Calculated properties

ordered HfAs₀.₅P₀.₅ (#160), zirconium at the hafnium position (site 2 of 2), 1 in 26 by BEEF-vdW (remark: doubtful: it includes the strain energy of another functional's geometry) -> ΔE_sub -0.33 eV
Sr2HgPBi (P-1), As substituting for Bi, 1 in 6 by HSE -> ΔE_sub -0.18 eV
Ta₂Nb₇ (#12), tungsten at the niobium position (site 1 of 4), 1 in 28 by SOGGA11 (remark: doubtful: it includes the strain energy of another functional's geometry) -> ΔE_sub -0.10 eV
MgZn₅SSe₅ (#8), antimony at the zinc position (site 1 of 5), 1 in 15 by r²SCAN -> ΔE_sub 3.23 eV
akimotoite (MgSiO₃) (#148), iridium at the silicon position, 1 in 14 by GGA-PBEsol -> ΔE_sub 7.49 eV
Hf6RhSn2 (P-62m), Sc substituting for Hf (13-fold site), 1 in 18 by MACE-MPA-0 (machine-learned potential) -> ΔE_sub -0.26 eV
ZnGaNO (#29), selenium at the nitrogen position, 1 in 8 by PET-OMat-S (machine-learned potential) -> ΔE_sub 1.62 eV
RbGaBiH (P3m1), Sn substituting for Bi, 1 in 9 by LDA (remark: doubtful: it includes the strain energy of another functional's geometry) -> ΔE_sub 0.70 eV
Ti₁₀Sn₇ (#162), zirconium at the titanium position (14-fold site), 1 in 20 by PET-OMAD-S (machine-learned potential) -> ΔE_sub -0.19 eV
RhPtGa₄ (#123), zinc at the gallium position, 1 in 16 by HSE -> ΔE_sub 0.35 eV
Nb3Mo3PtAl (R3), Pb substituting for Al, 1 in 4 by r2SCAN+SOC (remark: doubtful: it includes the strain energy of another functional's geometry) -> ΔE_sub 1.84 eV
Sr₃Ti₂RuO₉ (#164), rubidium at the strontium position (site 2 of 2), 1 in 6 by PET-OMat-S (machine-learned potential) -> ΔE_sub 3.59 eV
TaCr2 (Fd-3m), Bi substituting for Ta, 1 in 8 by MS-PBEl -> ΔE_sub 2.10 eV
orthorhombic Sb₂S₃, tantalum at the antimony position (5-fold site), 1 in 16 by r²SCAN (remark: doubtful: it includes the strain energy of another functional's geometry) -> ΔE_sub -0.39 eV
SrAu₂Ga (#194), cadmium at the gold position, 1 in 16 by r²SCAN -> ΔE_sub 0.58 eV
HfZr₄NbN₆ (#156), phosphorus at the nitrogen position (site 6 of 6), 1 in 18 by r²SCAN -> ΔE_sub 2.46 eV